Computed values

AlNbF3 (space group Pm-3m), on the lattice of NbGaF3 / DFT-HSE06 / D(E) averaged from about 0.2 eV below to about 0.2 eV above EF 1.041 states/eV per atom